| Crystal | System | Functional | Mean Bader charge of Y [e] | Mean Bader charge of Zr [e] | Mean Bader charge of O [e] |
|---|---|---|---|---|---|
| polar orthorhombic (Pca21) ZrO2 with Y on 6.25% of the cation sites and compensating vacancies on 1.56% of the O sites | clamped to the polar phase's (001) plane at 0% biaxial strain, in its own lowest orientation, one quasi-random Zr30Y2O63 cell | r2SCAN+rVV10 | 2.24 | 2.69 | -1.35 |